Calculated properties

formula & system & functional & remark & log10 of the reverse reaction rate per site in s⁻¹ at unit coverages and 300 °C \\
\hline
the reaction SiH3CH3* → CH3* + SiH3* on Si-terminated NbSi2(10-12) precovered with 5.2 I per nm² & 1.53 nm² cell & harmonic transition-state theory on r²SCAN+rVV10//rev-vdW-DF2 & the same calculation in rev-vdW-DF2 missed its lab check on clean surfaces' barriers; the layer rearranges into a higher form than its reference, and a lower one may exist; an adsorbed state may be short-lived; the surface itself rearranges; a lower path, on which other bonds change too, may exist & -10.2 \\
reaction Ru(cymene)(chd)* → Ru(cyclo[C(C(CH3)2)CHCHC(CH3)CHCH])(chd)* + H* on Ru(10-11) & chd: 1,3-cyclohexadiene, cymene: p-cymene & harmonic transition-state theory on RPBE//rev-vdW-DF2 & an adsorbate's ring lies on the surface, and has nearly left its metal & -11.2 \\
the reaction Ir(cyclo[CCHCHCHCH])(CH2CHCHCH2)* → Ir(CH2CHCHCH2)* + cyclo[CCHCHCHCH]* on Ir(100) & - & harmonic transition-state theory on r²SCAN+rVV10//rev-vdW-DF2 & the same calculation in rev-vdW-DF2 missed its lab check on barriers & 9.7 \\
surface reaction NH3* + O* ⟶ NH2* + OH* on the Si/Ti-terminated Ti5Si3(0001) slab & - & harmonic transition-state theory on optB88-vdW//rev-vdW-DF2 & the same calculation in rev-vdW-DF2 missed its lab check on barriers; the program warned about an electronic state & 3.6 \\
dissociation of adsorbed Al(CH2CHCH2)I2 into adsorbed AlI2 and CH2CHCH2 on the Al-terminated NiAl(100) surface & - & harmonic transition-state theory on rev-vdW-DF2 & this method missed its lab check on barriers; an adsorbate has partly split & 5.6 \\
the reaction Hf(MeCp)2* + H* → Hf(MeCp)* + MeCpH* on Si-terminated HfSi(210) (axes b < c < a) & MeCpH: 1-methylcyclopentadiene & harmonic transition-state theory on RPBE//rev-vdW-DF2 & only an estimate, as no saddle converged & 11.4 \\
dissociation of adsorbed Si3H8 into adsorbed SiH3SiH2SiH2 and H on CH2CHCH2-precovered Ni/Si-terminated NiSi(111) (1.7 CH2CHCH2/nm²) & slab area 1.16 × 10⁻¹⁴ cm² per cell & harmonic transition-state theory on RPBE//rev-vdW-DF2 & the saddle has no imaginary mode on a rigid slab; the saddle is mainly another motion than the bond's breaking & 1.4 \\
surface reaction Ru(C2H5)Cl(CO)3* + H* ⟶ RuCl(CO)3* + C2H6* on the Al/Ru-terminated RuAl(110) slab & - & harmonic transition-state theory on r²SCAN+rVV10//rev-vdW-DF2 & the same calculation in rev-vdW-DF2 missed its lab check on barriers; the energy of spin polarization is rev-vdW-DF2's; may be too high, as its change with spin is borrowed; the slab's lower magnetic state isn't used & -5.1 \\
elementary step HCHO(ad) → CH2(ad) + O(ad) on acac-modified Mo(110) (ligand density 2.3 nm⁻²) & 1.75 nm² cell, acac: acetylacetonate & harmonic transition-state theory on RPBE//rev-vdW-DF2 & the layer rearranges into a lower form than its reference; the layer has a lower arrangement that the search missed & -8.3 \\
the reaction SiH4* + Cl* → SiH3* + HCl* on Rh(211) precovered with 5.6 Cl per nm² & 1.07 nm² cell & harmonic transition-state theory on rev-vdW-DF2 & this method missed its lab check on clean surfaces' barriers; an adsorbed state may be short-lived; only an estimate, as no saddle converged & -5.5 \\
hydrogen transfer from adsorbed SiH2Br2 to the Si-terminated (10-11) surface of hexagonal MoSi2 to form adsorbed SiHBr2 & - & harmonic transition-state theory on rev-vdW-DF2 & this method missed its lab check on barriers; the surface itself rearranges; a bond is so stretched that an adsorbate may be little more than its pieces; the saddle is mainly another motion than the bond's breaking; further bonds break past the saddle & 1.3 \\